Within r2SCAN meta-GGA, Ru on In's site in InAl3P4 (P-43m) (an ordered alloy) (remark: the spin is unsure) is found to have a Ru site-projected magnetic moment inside the PAW augmentation sphere, defect charge -2 of 1.59 μB.